Computed values

Within HSE, Lu4O14PbSn3 in R-3m, #166 is found to have a computed band gap of 3.59 eV.

Ti2Nb2MoNi in P4mm (+3% biaxial strain in the (110) plane) was studied in SevenNet-l3i5 (machine-learned potential), where its volume equals 16.3 Å³ per atom.

Within GGA-PBEsol, Al3O2SY9 in P-3m1, #164 (uniaxial [0001] strain of +0.75%) is found to have a volume of 22.2 Å³ per atom.

Within BLYP, CrNi7 in Fm-3m (remark: doubtful: it includes the strain energy of another functional's geometry) is found to have a formation energy of 0.08 eV per atom.

Within HSE, CaI4Sn in C2/m, #12 (remark: doubtful: it includes the strain energy of another functional's geometry) is found to have a formation energy of -1.24 eV per atom.

Within MACE-MPA-0 (machine-learned potential), Re4Fe2CoNi3 in P4mm is found to have a formation energy of 0.20 eV per atom.

Within r²SCAN, Hf2MoWO10 in Pm (+1% biaxial strain in the (001) plane) is found to have a computed smallest direct gap of 1.437 eV.

HfMn2As2 in I4/mmm (-1% biaxial strain in the (110) plane) was studied in MS1, where its density of states within about 0.2 eV of the Fermi level equals 0.676 states/eV per atom.